crystal & system & functional & remark & result \\
\hline
a-In–Ga–Zn–O with cation ratio In:Ga:Zn = 3:1:2 & O atom (neighbours Zn at 2.00 Å (which has 4 O), In at 2.13 Å (5 O), In at 2.14 Å (6 O); H at 2.27 Å; 2.27 Å from the defect) at interstitial H (charge 0; as H on metal; nearest metals Zn at 1.9 Å, In at 2.1 Å, In at 2.4 Å, Zn at 2.8 Å and In at 3.3 Å) & DFT-r2SCAN & a learned potential made the glass; the structure isn't a minimum in HSE06; this form is never the stable one in HSE06 & site-projected s spin magnetisation (PAW sphere) 0.005 electrons; α minus β p-electron population in the atom's PAW sphere 0.149 electrons \\
a-In–Ga–Zn–O with cation ratio In:Ga:Zn = 5:1:6 & In atom (neighbours O at 2.09, 2.10, 2.12, 2.15 and 2.28 Å; nearest metal Zn at 3.01 Å; 4.16 Å from the defect) at interstitial H (charge 0; as H on metal; nearest metals Zn at 1.8 Å, Zn at 1.9 Å, In at 2.1 Å, Zn at 2.1 Å and In at 3.2 Å) & DFT-r2SCAN & a learned potential made the glass; the structure isn't a minimum in HSE06; this form is never the stable one in HSE06 & site-projected s spin magnetisation (PAW sphere) -0.002 electrons; α minus β p-electron population in the atom's PAW sphere 0.002 electrons; d contribution to the atomic spin moment inside the PAW sphere 0.003 electrons \\
amorphous InGaZnO4 (cooled at 3 K/ps) & Zn atom (neighbours O at 2.01, 2.01, 2.05 and 2.12 Å; nearest metal Ga at 2.68 Å; 2.0 Å from the defect) at an O vacancy (charge +1; the missing O was bonded to 2 Ga and 1 Zn; nearest metals Ga at 1.8 Å, Zn at 2.0 Å, Ga at 2.6 Å, Ga at 3.0 Å and Zn at 3.5 Å) & DFT-r2SCAN & a learned potential made the glass; this form is never the stable one in HSE06 & site-projected s spin magnetisation (PAW sphere) 0.009 electrons; α minus β p-electron population in the atom's PAW sphere 0.012 electrons; d contribution to the atomic spin moment inside the PAW sphere 0.005 electrons \\
amorphous In-Ga-Zn oxide (In:Ga:Zn = 1:3:6) & Zn atom (neighbours O at 1.87, 1.96 and 1.98 Å; nearest metal Ga at 3.02 Å; 1.94 Å from the defect) with the most spin in its sphere at an O vacancy (charge +1; the missing O was bonded to 1 In, 2 Ga and 1 Zn; nearest metals Ga at 1.7 Å, Zn at 1.9 Å, In at 2.5 Å, Ga at 2.7 Å and Ga at 3.0 Å) & DFT-r2SCAN & a learned potential made the glass; it may ionize in a larger cell; this form is never the stable one in HSE06 & site-projected s spin magnetisation (PAW sphere) 0.049 electrons; α minus β p-electron population in the atom's PAW sphere 0.038 electrons; d contribution to the atomic spin moment inside the PAW sphere 0.003 electrons \\
amorphous In-Ga-Zn oxide (In:Ga:Zn = 4:2:3) & O atom (neighbours Ga at 1.87 Å (which has 3 O), Zn at 2.07 Å (5 O), In at 2.12 Å (6 O), In at 2.31 Å (6 O); 3.12 Å from the defect) at an O vacancy (charge +1; the missing O was bonded to 1 In, 1 Ga and 1 Zn; nearest metals Ga at 1.9 Å, Zn at 2.3 Å, In at 2.6 Å, Zn at 3.0 Å and In at 3.5 Å) & LAK on r2SCAN geometries & a learned potential made the glass; it may ionize in a larger cell; this form is never the stable one in HSE06 & site-projected s spin magnetisation (PAW sphere) 0.005 electrons; α minus β p-electron population in the atom's PAW sphere 0.051 electrons \\
amorphous oxide of Ga and Zn in the atomic ratio 2:1 & O atom (neighbours Ga at 1.82 Å (which has 3 O), Ga at 1.88 Å (4 O), Zn at 2.01 Å (4 O); 1.62 Å from the defect) at an O vacancy (charge +1; the missing O was bonded to 3 Ga; nearest metals Ga at 1.5 Å, Ga at 2.2 Å, Ga at 2.6 Å, Zn at 3.3 Å and Ga at 3.3 Å) & DFT-r2SCAN & a learned potential made the glass; this form is never the stable one in HSE06 & site-projected s spin magnetisation (PAW sphere) 0.006 electrons; α minus β p-electron population in the atom's PAW sphere 0.050 electrons \\
amorphous In-Ga-Zn oxide (In:Ga:Zn = 1:3:2) & In atom (neighbours O at 2.10, 2.10, 2.23, 2.24, 2.40 and 2.44 Å; nearest metal Ga at 3.07 Å; 3.75 Å from the defect) at an O vacancy (charge +1; the missing O was bonded to 1 In and 3 Ga; nearest metals Ga at 1.6 Å, Ga at 1.8 Å, Ga at 2.3 Å, In at 2.4 Å and Ga at 3.2 Å) & DFT-r2SCAN & a learned potential made the glass; this form is never the stable one in HSE06 & site-projected s spin magnetisation (PAW sphere) 0.002 electrons; α minus β p-electron population in the atom's PAW sphere 0.000 electrons; d contribution to the atomic spin moment inside the PAW sphere 0.000 electrons \\
amorphous oxide of In and Zn in the atomic ratio 1:1 & O atom (neighbours Zn at 1.93 Å (which has 4 O), Zn at 1.97 Å (4 O), In at 2.09 Å (5 O); 2.53 Å from the defect) at interstitial H (charge 0; as H on metal; nearest metals Zn at 1.7 Å, In at 2.2 Å, Zn at 2.3 Å, In at 2.6 Å and Zn at 2.9 Å) & HSE06 on r2SCAN geometries & a learned potential made the glass; the structure isn't a minimum in HSE06; this form is never the stable one in HSE06 & site-projected s spin magnetisation (PAW sphere) 0.003 electrons; α minus β p-electron population in the atom's PAW sphere 0.100 electrons \\